Crystal, Symmetry, System, Theory, Remark, Result
PtYb, "Pm-3m, cubic", "+2.4% equibiaxial strain in (111), other strain components zero", DFT-r2SCAN, "doubtful: the average over energy may be far from the value at the Fermi level itself, and can even change the other way", DOS within ~0.2 eV of E_F 10.23 states/eV per atom
Al5AuMoTa, "Pmm2, orthorhombic", +0.5% equibiaxial strain in (100), DFT-r2SCAN, -, DOS within ~0.2 eV of E_F 0.278 states/eV per atom; strain energy 0.533 meV atom⁻¹; average in-plane stress (σ_xx + σ_yy)/2 (tensile > 0) 1.144 GPa
NiPdGe2, "P21/m, monoclinic", uniaxial strain ∥ [001]: -2.4%, rev-vdW-DF2, -, DOS within ~0.2 eV of E_F 0.337 states/eV per atom; strain energy 2.852 meV atom⁻¹; uniaxial tensile stress (negative in compression) -2.215 GPa
SrPtGe3, I4mm, -4.5% biaxial strain in the (001) plane, vdW-DF-cx, -, DOS within ~0.2 eV of E_F 0.261 states/eV per atom
rock-salt gallium monotelluride, "Fm-3m, cubic", uniaxial strain ∥ [001]: +1.5%, DFT-r2SCAN, -, DOS within ~0.2 eV of E_F 0.403 states/eV per atom; Fermi velocity averaged over the Fermi surface 11.08 10⁵ m/s; strain energy 0.770 meV atom⁻¹; uniaxial tensile stress (negative in compression) 0.962 GPa
In4Al2Ba3, "C2/m, monoclinic", under an applied pressure of 6 GPa, DFT-r2SCAN, -, DOS within ~0.2 eV of E_F 0.443 states/eV per atom
Mo2GaC, P-6m2, +2.25% shear strain between [1-100] and [11-20], DFT-HSE06, "doubtful: the average over energy may be far from the value at the Fermi level itself, and can even change the other way", DOS within ~0.2 eV of E_F 0.410 states/eV per atom
IrFe3, "Immm, orthorhombic", -, TM, -, DOS within ~0.2 eV of E_F 0.646 states/eV per atom; Fermi velocity averaged over the Fermi surface 3.799 10⁵ m/s; spin polarization near E_F 1.09 %; maximum site-projected spin moment 2.776 μ_B
Rh8Mo, "I4/mmm, tetragonal", -3% equibiaxial strain in (001), WC, -, DOS within ~0.2 eV of E_F 1.032 states/eV per atom
WNi8, I4/mmm, -1.2% uniaxial strain along [100], DFT-HSE06, -, DOS within ~0.2 eV of E_F 0.533 states/eV per atom; strain energy 1.253 meV atom⁻¹; uniaxial tensile stress (negative in compression) -3.381 GPa
Zn7Pt, "Fm-3m, cubic", -, DFT-r2SCAN, -, DOS within ~0.2 eV of E_F 0.216 states/eV per atom
Co3Ni2AgIn2, R3m, on the lattice of Pd3Ni2AgIn2, DFT-r2SCAN, -, DOS within ~0.2 eV of E_F 0.697 states/eV per atom; spin polarization near E_F -56.33 %; maximum site-projected spin moment 1.918 μ_B